DFT results

crystal	space group	theory	result
NbNiAu	P-6m2, #187	r2SCAN	shortest Ni–Au distance 2.53 Å; shortest Nb–Nb distance 2.71 Å
K8As2Po	Immm	r²SCAN+rVV10	shortest K–K distance 3.37 Å; shortest K–As distance 3.38 Å; shortest K–Po distance 3.59 Å